- yttrium lutetium oxide YLuO3 [R3c]: WC (remark: doubtful: it includes the strain energy of another functional's geometry) heat of formation -3.69 eV atom⁻¹
- intermetallic SrTaIr2Al [I-4m2]: r2SCAN density of states within about 0.4 eV of the Fermi energy 0.688 states/eV per atom
- Ga3InSe3S, neutral selenium-site vacancy (V_Se) (next to 3 Ga) in a sheet, 48-atom cell: HISS (remark: doubtful) electron affinity (EA) 4.35 eV
- intermetallic Co2PtCu2 [Immm], (110) surface, 8.4 Å film: HSE06 (remark: doubtful: the cells may be in different spin or electronic states, so their differences needn't come from the stated change) magnetic moment 0.82 μB/atom
- La3ScO [Pm-3m], neutral H interstitial, 35-atom cell: HSE06 density of states within about 0.4 eV of the Fermi energy 0.733 states/eV per atom
- Zr2RuZn [P4/mmm], (110) surface, 9.2 Å film: r2SCAN density of states within about 0.2 eV of the Fermi energy 0.576 states/eV per atom
- AlInAsSb [P3m1], arsenic-site tin (Sn_As) (next to 1 Al and 3 In), 1 in 8: HSE06 theoretical E_gap (HOMO-LUMO) 0.000 eV
- hcp Ni, substitutional niobium dopant (Nb_Ni), 1 in 36: r2SCAN (remark: doubtful) M_tot per cell 21.46 Bohr magnetons
- intermetallic Ti6Co5Cu [Immm]: EAM (force field) G_Hill 30.18 GPa, polycrystalline Young's modulus (Hill) 83.86 GPa, ν_VRH 0.389, aggregate compressional wave velocity VP 5.157 km/s, aggregate shear-wave velocity VS 2.196 km/s, elastic Debye temperature θD 304.7 K
- scandium silicide Sc4Si3 [I-43d], silicon-site arsenic (As_Si), 1 in 12: r2SCAN lattice parameter along the a axis 8.185 angstrom, mean distance between the dopant and its 8 nearest neighbours 2.851 angstrom, volumetric strain based on volume per atom -0.133 %
- intermetallic Sr2MgZnBi4 [I-4m2], (100) surface, 4.5 Å film: HSE06 theoretical band gap 0.87 eV
- Hf2Nb2VC5 [R3m], W substituting for V, 1 in 4: LDA (remark: doubtful: it includes the strain energy of another functional's geometry) energy of substitution 0.57 eV
- Mg3Y3AuCu2 [P-62m]: r2SCAN heat of formation -0.38 eV atom⁻¹
- In3PAs2 [P21], Ge substituting for In (site 2 of 3), 1 in 12: r2SCAN lattice parameter along the a axis 4.282 angstrom, b-axis lattice constant 6.954 angstrom, c-axis length 11.22 angstrom, mean distance between the dopant and its 4 nearest neighbours 2.500 angstrom, volumetric strain based on volume per atom -0.804 %
- lanthanum yttrium lutetium oxide La2YLuO6 [R3], neutral lutetium interstitial (Lu_i), 30-atom cell, from the pure elements: HSE06 (remark: doubtful: it includes the strain energy of another functional's geometry) defect formation enthalpy ΔHf 4.06 eV
- zinc hafnium nitride ZnHfN2 [P3m1], (11-20) surface, 6.5 Å film: HSE06 theoretical band gap 3.07 eV
- strontium iodide SrI2 [R-3m], 2D form, 3 layers: r2SCAN+D3(BJ) cleaving energy 0.15 J/m2
- Au8In2Ge [Immm], (001) surface, 17.7 Å film: LDA density of states within about 0.2 eV of the Fermi energy 0.330 states/eV per atom
- Ga3InAs2Sb2 [Cm]: PBEsol+D3(BJ) theoretical band gap 0.00 eV
- intermetallic AuCu4Sn3 [Pmm2], gold-site silver (Ag_Au), 1 in 4: r2SCAN+SOC density of states within about 0.4 eV of the Fermi energy 0.385 states/eV per atom
- Th2NSbO [I-4m2], (100) surface, 12.0 Å film: PBEsol surface energy 1.46 J/m2
- intermetallic AgCuIn4 [Cccm], copper-site nickel (Ni_Cu), 1 in 6: HSE06 (remark: doubtful) density of states within about 0.4 eV of the Fermi energy 0.318 states/eV per atom
- intermetallic ZrCo4Cu [F-43m], copper-site gold (Au_Cu), 1 in 4: r2SCAN density of states within about 0.4 eV of the Fermi energy 0.928 states/eV per atom, spin polarization P close to the Fermi level -56.55 %, M_tot per cell 22.98 Bohr magnetons, largest on-site spin moment 1.723 Bohr magnetons
- double perovskite IrLaBa2O6 [R-3], oxygen-site nitrogen (N_O), 1 in 18: HSE06 (remark: doubtful) energy of substitution 3.78 eV